Calculated properties

RbCeTeSe (space group R3m) was studied in r2SCAN+rVV10 shifted to the HSE06 gap, where its RI (long-wavelength limit) equals 2.21, its high-frequency dielectric constant ε∞ equals 4.87, its refractive index at a wavelength of 589 nm equals 2.33, its birefringence in the long-wavelength limit equals 0.113, its birefringence value (Δn) at λ = 589 nm equals 0.151 and its photon energy hν at the 1 per micron onset of direct absorption equals 2.53 eV.
Within r2SCAN+rVV10 shifted to the HSE06 gap, Fr2SeBr4Cl2 (space group I4/mmm) is found to have a RI (long-wavelength limit) of 2.20, a high-frequency dielectric constant ε∞ of 4.85, a refractive index at a wavelength of 589 nm of 2.41, a birefringence in the long-wavelength limit of 0.188, a birefringence value (Δn) at λ = 589 nm of 0.314 and a V-number of 6.3.
Ca2AtBr3 (space group R-3m) was studied in r2SCAN shifted to the HSE06 gap + SOC, where its RI (long-wavelength limit) equals 1.85, its high-frequency dielectric constant ε∞ equals 3.41, its refractive index at a wavelength of 589 nm equals 1.90, its birefringence in the long-wavelength limit equals 0.011, its birefringence value (Δn) at λ = 589 nm equals 0.010 and its V-number equals 25.
Ag2MgNiF6 (space group Fm-3m) was studied in r2SCAN+U shifted to the HSE06 gap, where its RI (long-wavelength limit) equals 1.62, its high-frequency dielectric constant ε∞ equals 2.62, its refractive index at a wavelength of 589 nm equals 1.64, its V-number equals 51, its photon energy hν at the 1 per micron onset of direct absorption equals 4.60 eV and its calculated onset energy in excess of the band gap Eg equals 0.92 eV.
Within r2SCAN+rVV10 shifted to the HSE06 gap, C5H9CuNO5 (space group P-1) is found to have a RI (long-wavelength limit) of 1.61, a high-frequency dielectric constant ε∞ of 2.59, a refractive index at a wavelength of 589 nm of 1.63, a birefringence in the long-wavelength limit of 0.161, a birefringence value (Δn) at λ = 589 nm of 0.167 and a V-number of 38.
Am(NO3)(SO4)·3H2O (space group P21/m) was studied in r2SCAN+rVV10 shifted to the HSE06 gap, where its RI (long-wavelength limit) equals 1.61, its high-frequency dielectric constant ε∞ equals 2.60, its refractive index at a wavelength of 589 nm equals 1.63, its birefringence in the long-wavelength limit equals 0.121, its birefringence value (Δn) at λ = 589 nm equals 0.131 and its V-number equals 58.
Within r2SCAN shifted to the HSE06 gap, Ag2TiTeO6 (space group R3) is found to have a RI (long-wavelength limit) of 2.16, a high-frequency dielectric constant ε∞ of 4.65, a refractive index at a wavelength of 589 nm of 2.26, a birefringence in the long-wavelength limit of 0.045, a birefringence value (Δn) at λ = 589 nm of 0.055 and a photon energy hν at the 1 per micron onset of direct absorption of 2.83 eV.
Within r2SCAN shifted to the HSE06 gap, Sr6La3Cu3Ti3O20 (space group Cm) is found to have a RI (long-wavelength limit) of 2.37, a high-frequency dielectric constant ε∞ of 5.62, a refractive index at a wavelength of 589 nm of 2.63, a birefringence in the long-wavelength limit of 0.306, a birefringence value (Δn) at λ = 589 nm of 1.029 and a photon energy hν at the 1 per micron onset of direct absorption of 1.85 eV.
CoCrS3 (space group P21/m) was studied in r2SCAN shifted to the HSE06 gap, where its RI (long-wavelength limit) equals 3.64, its high-frequency dielectric constant ε∞ equals 13.2, its refractive index at a wavelength of 589 nm equals 4.61, its birefringence in the long-wavelength limit equals 0.245, its birefringence value (Δn) at λ = 589 nm equals 0.977 and its photon energy hν at the 1 per micron onset of direct absorption equals 1.37 eV.
Within r2SCAN+U shifted to the HSE06 gap, CsRbWF6 (space group P-31c) is found to have a RI (long-wavelength limit) of 1.46, a high-frequency dielectric constant ε∞ of 2.13, a refractive index at a wavelength of 589 nm of 1.47, a birefringence in the long-wavelength limit of 0.014, a birefringence value (Δn) at λ = 589 nm of 0.012 and a photon energy hν at the 1 per micron onset of direct absorption of 6.12 eV.
Within r2SCAN shifted to the HSE06 gap + SOC, Ag6AtCl5 (space group C2/m) is found to have a RI (long-wavelength limit) of 2.23, a high-frequency dielectric constant ε∞ of 4.95, a refractive index at a wavelength of 589 nm of 2.35, a birefringence in the long-wavelength limit of 0.006, a birefringence value (Δn) at λ = 589 nm of 0.041 and a photon energy hν at the 1 per micron onset of direct absorption of 2.27 eV.
RbNa3Cu2P2 (space group Pm) was studied in r2SCAN shifted to the HSE06 gap, where its RI (long-wavelength limit) equals 2.70, its high-frequency dielectric constant ε∞ equals 7.27, its refractive index at a wavelength of 589 nm equals 3.30, its birefringence in the long-wavelength limit equals 0.704, its birefringence value (Δn) at λ = 589 nm equals 1.349 and its photon energy hν at the 1 per micron onset of direct absorption equals 1.57 eV.